Calculated properties

We ran r2SCAN on SrCaNI (P63mc) and found that its cell volume per atom is 25 Å³/atom.